WBaO4 (space group I41/amd, #141) by HSE06 => formation energy -2.68 eV/atom; vs measured: WBaO4 (I41/a): formation enthalpy = -402 kcal/mol (298 K)
W2B (space group I4/mcm), at 9 GPa by r2SCAN-L => density of states within about 0.2 eV of the Fermi level 0.552 states/eV per atom